Simulation summary

Task: estimate the DD-RSH-CAM result for Sn at the Se position in γ-indium monoselenide (R3m, No. 160) (on the 3a site with 3 In neighbours at a mean 2.65 Å).
Answer: nearest-neighbour Sn–Se distance, charge state +2 2.82 Å and Sn displacement from the ideal lattice site, charge state +2 2.63 Å